* In₅PAsSb₃ in Imm2, #44, (010) facet, 6.7 Å thick film: HSE06 E_vac − E_VBM 4.91 eV
* Tl₂HgSe₂ in Pbam, #55, (010) facet, 17.1 Å thick film: rev-vdW-DF2 E_vac − E_VBM 5.06 eV
* chalcopyrite Ga₀.₅Al₀.₅As, (110) facet, 6.0 Å thick film: HSE06 E_vac − E_VBM 5.64 eV
* Lu₂TiO₅ in Cmcm, #63, (001) facet, 5.1 Å thick film: HSE03 E_vac − E_VBM 5.03 eV
* RbScO₂, thin (110)-oriented layer, thickness: approx. 10 Å, indexing: ordered cell, substitution: K for outermost Rb: PBEsol E_vac − E_VBM 4.51 eV
* Cd4ZnS4Se in Imm2, (100) surface, 8.1 Å film: PBEsol E_vac − E_VBM 5.79 eV
* PbSnS2 in P-3m1, (10-10) surface, 11.9 Å film: r2SCAN (remark: doubtful: the cells may differ in a second way, such as a distortion that only some of them made, so their differences needn't come from the stated change) E_vac − E_VBM 4.98 eV
* LaTlSeTe in R3m, #160, (112̄0) facet, 8.9 Å thick film: HSE06 E_vac − E_VBM 4.85 eV
* YScInN₃ in Pmmn, #59, (010) facet, 7.1 Å thick film: HISS E_vac − E_VBM 4.54 eV
* CdBr₂ in R3̄m, #166, freestanding sheet, N = 3 layers: HSE12s E_vac − E_VBM 8.22 eV
* RbScTe₂ in R3̄m, #166, (112̄0) facet, 10.6 Å thick film: TASK E_vac − E_VBM 4.13 eV
* Sr₂InNbO₆ in P2₁/c, #14, (010) facet, 11.5 Å thick film: r2SCAN+D3(BJ)-ATM E_vac − E_VBM 5.93 eV
* Cd₃ZnS₃Se in Cm, #8, (010) facet, 6.1 Å thick film: HLE16 E_vac − E_VBM 7.41 eV
* Li2PdBr6 in P-31m, sheet, 1 layer: vdW-DF2 E_vac − E_VBM 7.38 eV
* In4P3Sb, (11-20) film, about 11 Å thick ({110} on the underlying cubic axes), with Bi for the outermost Sb: PBEsol E_vac − E_VBM 4.76 eV
* Zn₂SnSiAs₄ in I4̄2m, #121, (100) facet, 11.4 Å thick film: HISS E_vac − E_VBM 5.86 eV
* Bi₂S₂Se in Immm, #71, (010) facet, 13.8 Å thick film: HISS E_vac − E_VBM 5.90 eV
* Sc₂S₂Te in Immm, #71, (010) facet, 12.6 Å thick film: LDA E_vac − E_VBM 5.65 eV
* BaZnTiSe₄, thin (100)-oriented layer, thickness: approx. 12 Å, indexing: ordered cell, substitution: S for outermost Se: HSE06 E_vac − E_VBM 6.31 eV
* Tl₂HfSe₃ in P2₁/m, #11, freestanding sheet, N = 2 layers: r2SCAN+rVV10 E_vac − E_VBM 4.07 eV
* MgCd₃Zn₂S₆, thin (101̄0)-oriented layer, film thickness ca. 12 Å, Miller–Bravais indices {11-20} in the hexagonal parent, O substitution at the outermost S positions: TM E_vac − E_VBM 5.94 eV
* SrThBr₆ in Pmma, #51, freestanding sheet, 1 monolayer: r2SCAN+rVV10 E_vac − E_VBM 6.97 eV
* ordered AgCl₀.₅Br₀.₅ in I4̄2d, #122, (110) facet, 8.5 Å thick film: HSE06 E_vac − E_VBM 7.38 eV
* Cd₄ZnSTe₄ in Imm2, #44, (100) facet, 6.7 Å thick film: PBEsol (remark: doubtful: the cells may differ in a second way, such as a distortion that only some of them made, so their differences needn't come from the stated change) E_vac − E_VBM 5.17 eV
* Pd₃NiSe₈ in C2/m, #12, freestanding sheet, 1 monolayer: r2SCAN E_vac − E_VBM 5.54 eV
* CdZn3S3Te in Cm, (010) surface, 5.9 Å film: r2SCAN E_vac − E_VBM 5.94 eV
* RbIn4I5, (100) film, about 11 Å thick ({310} on the underlying cubic axes), with Li for the outermost In: LDA E_vac − E_VBM 4.72 eV
* Cs₂PdH₄ in P4₂/mnm, #136, (100) facet, 12.2 Å thick film: WC E_vac − E_VBM 4.01 eV
* Tl₂ZrBr₆ in C2/m, #12, (001) facet, 12.2 Å thick film: optB88-vdW E_vac − E_VBM 6.75 eV
* ordered Sn₀.₇₅Ge₀.₂₅Se in P2/c, #13, (010) facet, 16.6 Å thick film: r2SCAN E_vac − E_VBM 4.45 eV
* Cd₄HgSTe₄ in R3m, #160, (112̄0) facet, 9.0 Å thick film: LDA E_vac − E_VBM 5.50 eV
* Pb₂CdS₃ in Immm, #71, (001) facet, 18.2 Å thick film: LDA E_vac − E_VBM 4.50 eV